DFT results

formula, space group, system, functional, remark, ΔE_sub [eV]
MgCa2BaSe4, Cmcm, "Br incorporated on the Se sublattice (next to 4 Ca), 1/16 substitution", MS-PBEl, doubtful: it includes the strain energy of another functional's geometry, 0.86
TiZnSiO5, Cc, "Bi incorporated on the Si sublattice, 1/4 substitution", HSE06, -, 8.07
CdZnTe2, R3m, "In substituting for Zn, 1 in 7", r2SCAN+D4, doubtful, 0.86
Ag2YSi2, I4/mmm, "Ti incorporated on the Y sublattice, 1/5 substitution", MS1, doubtful: it includes the strain energy of another functional's geometry, 2.55